formula & space group & system & functional & remark & result \\
\hline
(1 0 0)-oriented SrAuBi2 surface & P4/nmm & film 7.1 angstroms in thickness & r2SCAN+SOC & doubtful: it includes the strain energy of another functional's geometry & surface formation energy 0.50 J m⁻² \\
Ca2MgCu2 & P-3m1 & - & DFT-LDA & - & density of states within about 0.4 eV of the Fermi energy 0.681 states/eV per atom \\
Pt3Se4 & I41/amd & Ni on the Pt site (6-fold site), 1 out of 12 & hybrid DFT (HSE06) & - & density of states within about 0.4 eV of the Fermi energy 0.246 states/eV per atom \\
Ni6InSn & P-6m2 & - & DFT (PBEsol) & - & density of states within about 0.4 eV of the Fermi energy 1.094 states/eV per atom \\